Calculated properties

r²SCAN predicts that ZrNi₂Zn₃ [P6/mmm] has a volume of 14.0 Å³/atom.